First-principles data

According to r2SCAN+rVV10, the reaction Ge-O + NH3 → Ge-NH2 + H-O of one molecule with one Ge-O bond in amorphous-phase GeO2 (at one 1.75 Å bond picked for a low transition state, with the attacked Ge bonded to 4 O, and the leaving O to 2 Ge at an angle of 160° to the bond) (remark: barely checked against measurements; a learned potential made the glass; probably about 0.2 eV too low, to judge by coupled cluster on molecules; the product is barely a minimum) has an E(TS) − E(free molecule) − E(empty glass) of -0.24 eV and a reaction barrier measured from the molecule's most stable state beside the bond of 0.96 eV. According to r2SCAN on r2SCAN+rVV10 geometries, the reaction Sn-O + H2 → Sn-H + H-O of one molecule with one Sn-O bond in amorphous-phase ZnSnO3 (lowest found in a search over such bonds) (remark: barely checked against measurements; a learned potential made the glass; probably about 0.2 eV too low, to judge by coupled cluster on molecules; the search is unsure in glasses with a metal; reducing the cations instead may be far more favourable; the molecule may have easier ways to react; the attacked bond doesn't fully break; the energy may include a settling of the glass; a higher saddle may lie on the way) has an E(TS) − E(free molecule) − E(empty glass) of 1.27 eV. At the r2SCAN on r2SCAN+rVV10 geometries level, the reaction Se-Se + HCl → Se-Cl + H-Se of one molecule with one Se-Se bond in amorphous-phase As2Se3 (at one 2.36 Å bond picked for a low transition state, with the attacked Se bonded to 1 Se and 1 As, and the leaving Se to 1 Se and 1 As at an angle of 99° to the bond) (remark: barely checked against measurements; a learned potential made the glass; other bonds change too; probably about 0.2 eV too low, to judge by coupled cluster on molecules; the highest of 2 saddles; a higher saddle may lie on the way) shows an E(TS) − E(free molecule) − E(empty glass) of 1.26 eV and a reaction barrier measured from the molecule's most stable state beside the bond of 0.76 eV. At the r2SCAN+rVV10 level, the etch step (*O)3Si(NH2) + HCl(g) → (*O)3SiCl + NH3(g) (HCl replacing NH2) on α-cristobalite SiO2(101) with 4.9 NH2 per nm² (1.63 nm² cell) (remark: this method missed its lab check on barriers; a higher saddle may lie on the way; a lower path may exist; the saddle covers only a later part of the step; the surface is metastable, as it has a lower form) shows a transition-state energy minus the sum of the isolated reactant energies of 0.44 eV. According to RPBE//r2SCAN+rVV10, the etch step (*Si)GeCl3 + Cl(g) → *Si• + GeCl4(g) (Cl• breaking the last Ge-Si back bond, from the Ge side; once the site has reacted with 2 Cl2) on Cl-terminated Si0.5Ge0.5(100)-(2×1) surface with one Cl per dimer atom (at a site where one Ge atom starts bonded to Cl at 2.17, Cl at 2.17, Cl at 2.17, Si at 2.52 Å, 1.22 nm² cell) (remark: r2SCAN+rVV10 missed its lab check on barriers; includes the strain of a crowded layer; one random arrangement of the alloy; semilocal DFT tends to lower or remove radicals' barriers; without the halogen atom's spin-orbit coupling) has a relative energy of the transition state, with the separated reactants as zero of 0.28 eV. At the r2SCAN+rVV10 level, the reaction Hf-O + NH3 → Hf-NH2 + H-O of one molecule with one Hf-O bond in amorphous-phase HfAl2O5 (mean over 2 typical bonds) (remark: barely checked against measurements; a learned potential made the glass; probably about 0.2 eV too low, to judge by coupled cluster on molecules; the search is unsure in glasses with a metal; the molecule may have easier ways to react; at some sites the attacked bond doesn't fully break) shows an E(TS) − E(free molecule) − E(empty glass) of 2.41 eV. At the r2SCAN+rVV10 level, the etch step CH3F(g) → CH3 (on 3 Ta) + F (on 3 Ta) (CH3F breaking its C-F bond) on clean tantalum-terminated θ-TaN(0001) surface (0.89 nm² cell) (remark: not checked against measurements; a structure isn't fully relaxed; its electronic state is in doubt; the surface is metastable, as it has a lower form) shows a relative energy of the transition state, with the separated reactants as zero of -0.07 eV. At the r2SCAN+rVV10 level, the reaction Al-O + H2 → Al-H + H-O of one molecule with one Al-O bond in amorphous-phase Zr2Al2O7 (at one 1.86 Å bond picked for a low transition state, with the attacked Al bonded to 5 O, and the leaving O to 2 Al and 2 Zr at angles of 90°, 132° and 140° to the bond) (remark: barely checked against measurements; a learned potential made the glass; probably about 0.2 eV too low, to judge by coupled cluster on molecules; the search is unsure in glasses with a metal) shows an E(TS) − E(free molecule) − E(empty glass) of 1.26 eV and a reaction barrier measured from the molecule's most stable state beside the bond of 0.33 eV. At the rev-vdW-DF2 on r2SCAN+rVV10 geometries level, the reaction Si-C + HCl → Si-Cl + H-C of one molecule with one Si-C bond in a-SiOC (9 at.% C, H-free, Si42C10O64 supercell) (at one 1.89 Å bond picked as typical, with the attacked Si bonded to 2 O and 2 C, and the leaving C to 4 Si at angles of 82°, 112° and 120° to the bond) (remark: barely checked against measurements; the glass is a bond-switching model; probably about 0.2 eV too low, to judge by coupled cluster on molecules) shows an E(TS) − E(free molecule) − E(empty glass) of 2.81 eV and a reaction barrier measured from the molecule's most stable state beside the bond of 3.21 eV. According to r2SCAN on r2SCAN+rVV10 geometries, the reaction Si-N + HCl → Si-Cl + H-N of one molecule with one Si-N bond in amorphous-phase Si4O5N2 (mean over 3 typical bonds) (remark: barely checked against measurements; a learned potential made the glass; probably about 0.2 eV too low, to judge by coupled cluster on molecules; many such bonds gave no path; at some sites the attacked bond doesn't fully break; at some sites a higher saddle may lie on the way) has an E(TS) − E(free molecule) − E(empty glass) of 1.60 eV and a reaction barrier measured from the molecule's most stable state beside the bond of 1.29 eV. According to PBE0-D3(BJ) on r2SCAN+rVV10 geometries, the reaction S-S + HBr → S-Br + H-S of one molecule with one S-S bond in amorphous-phase GeS2 (at one 2.06 Å bond picked as typical, with the attacked S bonded to 1 S and 1 Ge, and the leaving S to 1 S and 1 Ge at an angle of 94° to the bond) (remark: barely checked against measurements; a learned potential made the glass; probably about 0.2 eV too low, to judge by coupled cluster on molecules) has an E(TS) − E(free molecule) − E(empty glass) of 1.38 eV and a reaction barrier measured from the molecule's most stable state beside the bond of 1.82 eV. According to RPBE//r2SCAN+rVV10, the reaction O-H* + ZnEt2 → O-ZnEt* + C2H6 (first ligand exchange) on hydroxylated rutile-SnO2(110) carrying 4.7 terminal OH nm⁻² and 4.7 bridging OH nm⁻² (1.29 nm² cell) (remark: r2SCAN+rVV10 missed its lab check on barriers; sensitive to the slab's thickness; the path was followed in a higher electronic state) has a ΔE‡ measured from the infinitely separated reactants of 0.88 eV and a reverse barrier from the adsorbed products of 1.56 eV. At the rev-vdW-DF2 on r2SCAN+rVV10 geometries level, the reaction Si-CH3 + H2S → Si-SH + CH4 of one molecule with one Si-CH3 bond in organosilicate glass (SiCOH) with one methyl group to three Si (modelled as Si30C10O55H30) (at one 1.84 Å bond picked for a low transition state, with the attacked Si bonded to 3 O and 1 C, and the leaving C to 3 H and 1 Si at angles of 111°, 111° and 111° to the bond) (remark: barely checked against measurements; the glass is a bond-switching model; probably about 0.2 eV too low, to judge by coupled cluster on molecules) shows an E(TS) − E(free molecule) − E(empty glass) of 2.00 eV and a reaction barrier measured from the molecule's most stable state beside the bond of 2.36 eV. According to PBE0-D3(BJ) on r2SCAN+rVV10 geometries, the reaction Si-O + CH3OH → Si-OCH3 + H-O of one molecule with one Si-O bond in Si32P4O74 model of phosphosilicate glass with one phosphorus atom per eight silicon atoms (at one 1.61 Å bond picked as typical, with the attacked Si bonded to 4 O, and the leaving O to 2 Si at an angle of 132° to the bond) (remark: barely checked against measurements; the glass is a bond-switching model; probably about 0.2 eV too low, to judge by coupled cluster on molecules) has an E(TS) − E(free molecule) − E(empty glass) of 1.83 eV and a reaction barrier measured from the molecule's most stable state beside the bond of 2.36 eV. At the r2SCAN+rVV10 level, the reaction Ta-N + NH3 → Ta-NH2 + H-N of one molecule with one Ta-N bond in amorphous-phase Ta3N5 (at one 2.2 Å bond picked for a low transition state and for a low product, with the attacked Ta bonded to 6 N, and the leaving N to 3 Ta at angles of 94° and 172° to the bond) (remark: barely checked against measurements; a learned potential made the glass; other bonds change too; probably about 0.2 eV too low, to judge by coupled cluster on molecules; the search is unsure in glasses with a metal; the attacked bond doesn't fully break) shows an E(TS) − E(free molecule) − E(empty glass) of 0.57 eV. According to r2SCAN+rVV10, the reaction Mg(C5H5)2(g) + NH2* → NH(MgC5H5)* + C5H6(g) (exchange with a surface group; the two bonds swap partners) at a surface Al atom on otherwise clean AlN(10-10) (a neighbouring N bears H, 1.23 nm² cell) (remark: not checked against measurements; a higher saddle may lie on the way; a lower path may exist; crowded by its periodic images) has a ΔE‡ measured from the infinitely separated reactants of -0.35 eV and a reverse barrier from the adsorbed products of 0.15 eV.